Task: estimate the rev-vdW-DF2 result for tetragonal Ca$_2$PdH$_4$ (#139).
Answer: calculated direct gap E$_g$,dir 0.754 eV

Task: estimate the rev-vdW-DF2 result for an isolated sheet of monoclinic Sn$_4$PtS$_3$Se$_7$ (#8) (1L).
Answer: calculated direct gap E$_g$,dir 0.944 eV

Q: What does HSE06+D3 give for an isolated sheet of monoclinic BiSb$_3$S$_2$Te$_4$ (#6) (thickness of 2 layers)?
A: The calculated direct gap E$_g$,dir is 0.845 eV.

In experiments on Cd0.8Zn0.2Te (alloy, F-43m), the optical gap is 1.57 eV (300 K, transmission cut-on energy, optical transmission).
Task: estimate the hybrid DFT (HSE06) result for monoclinic Cd$_4$ZnTe$_5$ (#8).
Answer: calculated direct gap E$_g$,dir 1.575 eV

In experiments on LaZnPO (P4/nmm), the band gap is 1.5 eV (approximate).
Task: estimate the BEEF-vdW result for LaZnPO (P4/nmm).
Answer: calculated direct gap E$_g$,dir 0.739 eV

Task: estimate the hybrid DFT (HSE06) result for the (001) monoclinic K$_2$Na$_2$ThO$_4$ surface (#12) (slab thickness = 21.3 Å).
Answer: calculated direct gap E$_g$,dir 2.656 eV

Task: estimate the HSEsol result for the (11-20) trigonal Mg$_2$HgZnTe$_4$ surface (#156) (slab thickness = 9.0 Å).
Answer: calculated direct gap E$_g$,dir 2.361 eV

Task: estimate the hybrid DFT (HSE06) result for rhombohedral InAl$_3$P$_2$Sb$_2$ (#160).
Answer: calculated direct gap E$_g$,dir 1.169 eV and hole effective mass (harmonic mean over directions) 0.250 mₑ